First-principles data

Calculations on Co diffusion along the coincidence interface of Cu(111) with N-terminated wurtzite AlN(000-1) (commensurate 13:9 interface supercell, rotated 13.9°, AlN strained -2.2%/-2.2%) with PBEsol (remark: the same calculation in r2SCAN missed its lab check; an idealized interface; may depend on the cell's width; the cell's two interfaces act on each other across the thin layer) yield a barrier to cobalt migration by an interstitial or interstitialcy mechanism along [1̄01] of 0.83 eV and a barrier to cobalt migration by an interstitial or interstitialcy mechanism along [12̄1] of 0.83 eV.